formula, space group, theory, result
cubic FeRh7, #225, r²SCAN, volume 13.6 Å³/atom
Fr3RbTe2, P-4m2, r2SCAN+rVV10, effective mass of holes in the a–b plane 3.1 m₀; effective mass of holes in the c direction 1.4 m₀
tetragonal Fe2CuGa, #139, r²SCAN, stiffness coefficient c11 201 GPa; stiffness coefficient c12 188 GPa; stiffness coefficient c13 102 GPa; stiffness coefficient c33 226 GPa; stiffness coefficient c44 83.5 GPa; stiffness coefficient c66 155 GPa
ZrTi2AuN, P4/mmm, r²SCAN, ⟨V_Bader⟩(Zr) 13.2 Å3; ⟨V_Bader⟩(Ti) 10.9 Å3; ⟨V_Bader⟩(Au) 29.3 Å3; ⟨V_Bader⟩(N) 11.7 Å3
orthorhombic NaOH (sodium hydroxide), #57, r²SCAN, stiffness coefficient c11 62.4 GPa; stiffness coefficient c12 39.6 GPa; stiffness coefficient c13 20.7 GPa; stiffness coefficient c22 65.6 GPa; stiffness coefficient c23 22.6 GPa; stiffness coefficient c33 101 GPa
monoclinic Cs3EuF7, #8, r²SCAN, effective mass of electrons at an angle of 11° to [101] 22 m₀; electron effective mass along b 28 m₀
monoclinic ScVSbO6, #15, r2SCAN+U, B/G ratio 1.98; vl 7.61 km s⁻¹; shear wave velocity 4.18 km s⁻¹; mean acoustic wave velocity 4.66 km s⁻¹; characteristic Debye temperature Θ 618 K; minimum lattice contribution to the thermal conductivity 1.8 W m⁻¹ K⁻¹
monoclinic KPbPu2Br8, #10, r2SCAN+rVV10, magnetization 0.29 T; Fermi-level spin polarization 100 %